Formula & Case & Functional & Remark & Result \\
\hline
Ti30Si45O25 with an amorphous structure & quenched from the melt & LDA on PBEsol geometries & its elements have begun to separate, so it may depend on the cell's size; a learned potential made the glass & Fermi-level density of states 0.45 states/(eV atom) \\
a single Al adatom at an A step (with a square microfacet), with Ag in every second site of its edge, of Al(111) & - & r²SCAN+rVV10 & this method missed its lab check on barriers; the adatom is metastable, as it's lower once it enters or rearranges the surface; the added element's arrangement is assumed & diffusion barrier for hops on the terrace above the step 0.031 eV; hopping activation energy along the base of the step 0.444 eV; descent saddle-point energy for the hop mechanism, relative to the upper-edge adsorption site 0.339 eV; ES barrier for descent by hopping, E_saddle(step) − E_saddle(terrace) 0.304 eV; downhill exchange barrier at the step, from the upper edge 0.015 eV; ESB for descent by exchange (descent transition state relative to terrace transition state) -0.019 eV \\
α-cristobalite SiO2(101) with 4.9 single silanols per nm² & band of the antisymmetric Si-C stretch of CH3 bonded to Si (mixed with the rock of CH3 bonded to Si; 2 modes per cell) at the reacting site before the step O-SiMe3* + AlCl3 → O-AlCl2* + SiMe3Cl (earlier: SiMe3(NMe2) binds at O-H and loses NMe2 as HNMe2), 1.6 nm² cell & PBEsol & such values missed their lab check in r2SCAN+rVV10; less sure, as it couples to atoms that were held & mean harmonic wavenumber weighted by IR intensity 670 cm-1 \\
solid Fe(C8H18N)2 (C8H18N has SMILES CC(C)(C)[N-]C(C)(C)C) & molecular crystal, space group P212121, 4 formula units per primitive cell & r²SCAN-D4//rev-vdW-DF2 & the same calculation in rev-vdW-DF2 missed its lab check on differences between like compounds & static sublimation energy without vibrational contributions 101.8 kJ/mol; heat of sublimation at 298 K (approximated as static energy − 2RT) 96.9 kJ/mol \\